When BaTi₂O₅ (BT2) in C2/m ((001)-plane biaxial strain: -3%) is calculated with PBE (remark: doubtful), the orientationally averaged effective hole mass (harmonic average) is 5.681 mₑ.
We ran PBEsol on Mo2SSe2Te in P3m1 and found that its orientationally averaged effective hole mass (harmonic average) is 1.010 mₑ.
When Cd₄Zn₂SeS₅ in P3m1 is calculated with PBE, the orientationally averaged effective hole mass (harmonic average) is 0.366 mₑ.
When ordered Ge₀.₂₅Si₀.₇₅O₂ in Immm (+3% biaxial strain in (010), no Poisson relaxation) is calculated with r²SCAN, the orientationally averaged effective hole mass (harmonic average) is 1.313 mₑ, the strain energy is 35.33 meV atom⁻¹ and the mean biaxial stress (tension positive) is 21.50 GPa.
We ran LDA on ScGaN2 in P-4m2 and found that its orientationally averaged effective hole mass (harmonic average) is 1.211 mₑ.
When AlIn₂Ga₃N₆ in Cm is calculated with GLLB-SC, the orientationally averaged effective hole mass (harmonic average) is 0.459 mₑ.
When cubic SrTiO3 in Pm-3m (-0.75% biaxial strain in the (001) plane) is calculated with r²SCAN (remark: doubtful), the orientationally averaged effective hole mass (harmonic average) is 1.191 mₑ.
We ran LAK on MgO (magnesium monoxide) in P4₂/mnm (uniaxial ε_[001] = +2%, ε⊥ = 0) and found that its orientationally averaged effective hole mass (harmonic average) is 2.019 mₑ, its strain energy is 3.141 meV atom⁻¹ and its uniaxial stress σ (positive in tension) is 4.340 GPa.
When a sheet of Hf2ZrS6 (-1% biaxial strain in its plane) is calculated with PBE, the orientationally averaged effective hole mass (harmonic average) is 0.244 mₑ.
We ran PBE+D3(BJ) on W4Se7S in Cm (+1.5% shear strain between [001] and [010]) and found that its orientationally averaged effective hole mass (harmonic average) is 0.809 mₑ, its strain energy is 1.154 meV atom⁻¹ and its shear stress is 1.260 GPa.
We ran PBE on ordered Hf₀.₂₅Ti₀.₇₅O₂ in C2/m and found that its orientationally averaged effective hole mass (harmonic average) is 2.847 mₑ.
We ran PBE+D3(BJ) on Al8Se5S3 in P3m1 and found that its orientationally averaged effective hole mass (harmonic average) is 0.499 mₑ, its modulus of rigidity (Hill average) is 19.25 GPa, its VRH Young's modulus is 48.06 GPa, its C11 is 99.40 GPa and its C12 is 26.83 GPa.
We ran vdW-DF-cx on cotunnite-type plumbous fluoride ((001)-plane biaxial strain: +1.2%) and found that its orientationally averaged effective hole mass (harmonic average) is 1.681 mₑ, its strain energy is 1.264 meV atom⁻¹ and its mean biaxial stress (tension positive) is 1.028 GPa.
We ran BLYP on Pb₂ZrTiO₆ (lead zirconate titanate 50/50) in I4/m and found that its orientationally averaged effective hole mass (harmonic average) is 0.803 mₑ.
We ran TPSS on Cd₃SeTe₂ in P3m1 (uniaxially strained by +1% along [11̄00]) and found that its orientationally averaged effective hole mass (harmonic average) is 0.159 mₑ.
When Sc₂PbSnO₆ in Pmm2 is calculated with PBE (remark: doubtful), the orientationally averaged effective hole mass (harmonic average) is 0.792 mₑ.